Calculated properties

Task: estimate the HSE06 result for rhombohedral ordered Cd0.5Zn0.5S0.75Se0.25 (11-20) (R3m) (d_slab = 4.0 Å).
Answer: computed band gap 3.27 eV

Q: What does HSE06 give for orthorhombic RaSrCdSb2 (010) (Cmc2_1) (d_slab = 9.4 Å)?
A: The computed band gap is 0.90 eV.

Task: estimate the EV93 result for trigonal CoAs2O6 (10-11) (P-31m) (d_slab = 12.1 Å) (remark: not the ground state).
Answer: computed band gap 0.99 eV

Task: estimate the HSE06 result for a (001) film of Ag4Cu5 (about 12 Å thick ({531} on the underlying cubic axes), with Rh for the outermost Ag).
Answer: computed band gap 0.00 eV

Task: estimate the PBEsol result for tetragonal SrLa4Se5 (I4/mmm).
Answer: computed band gap 0.00 eV

Task: estimate the BLYP result for orthorhombic NbCuSn (010) (Pnma) (d_slab = 7.8 Å).
Answer: computed band gap 0.00 eV

Task: estimate the PBEsol result for the (11-20) surface of CoPt2Cu (R3m) (5.3 Å film).
Answer: computed band gap 0.00 eV

Task: estimate the HSE06 result for orthorhombic LaInPo2 (010) (Amm2) (d_slab = 8.9 Å).
Answer: computed band gap 1.11 eV

Q: What does evGW0@PBEsol give for orthorhombic ZnAlGaSe4 (Imma)?
A: The computed band gap is 1.33 eV.

Task: estimate the HSE06 result for a (100)-oriented film of Ni2AuZn (≈8-Å-thick layer with the outermost Au substituted by Ag, indices in the ordered crystal's lattice basis).
Answer: computed band gap 0.00 eV

Task: estimate the rMS-RPBEl result for K4H3F (I4/mmm).
Answer: computed band gap 4.45 eV

Q: What does PBEsol give for monoclinic Cu2CdGeS3Se (010) (Cm) (d_slab = 11.7 Å)?
A: The computed band gap is 0.86 eV.

Task: estimate the HSE06 result for Zr3Pt3ZnAl2 (Amm2).
Answer: computed band gap 0.00 eV

Task: estimate the HISS result for the (001) surface of FeTi2O5 (Cmcm) (5.0 Å film).
Answer: computed band gap 3.82 eV

Q: What does SG4 give for orthorhombic AgCuNiSn (Ama2)?
A: The computed band gap is 0.00 eV.

Q: What does r2SCAN give for monoclinic Cu2SnTe3 (Cm)?
A: The computed band gap is 0.00 eV.

Q: What does HSE06 give for tetragonal CoPtPdNi (100) (I-4m2) (d_slab = 7.5 Å)?
A: The computed band gap is 0.00 eV.

Task: estimate the HSE06 result for hexagonal ordered Mg2IrGe0.5Si0.5 (11-20) (P-6m2) (d_slab = 6.3 Å).
Answer: computed band gap 0.00 eV

Task: estimate the HISS result for hexagonal ScAuIn (11-20) (P-6m2) (d_slab = 7.0 Å).
Answer: computed band gap 0.00 eV

Q: What does LDA give for orthorhombic ordered GaP0.2As0.6Sb0.2 (010) (Imm2) (d_slab = 4.0 Å)?
A: The computed band gap is 1.00 eV.

Task: estimate the PBEsol result for cubic Hf3ZrN (Pm-3m).
Answer: computed band gap 0.00 eV

Q: What does HISS give for Ti4Ru5Sn (P4/mmm)?
A: The computed band gap is 0.00 eV.

Q: What does HSE06 give for monoclinic Ag4SbSe4 (110) (C2/m) (d_slab = 7.4 Å) (remark: doubtful: the gap is so narrow that the bands may be crossed or inverted)?
A: The computed band gap is 0.11 eV.

Task: estimate the LDA result for hexagonal Mg3Y3Cu2Ga (10-10) (P-62m) (d_slab = 19.3 Å).
Answer: computed band gap 0.00 eV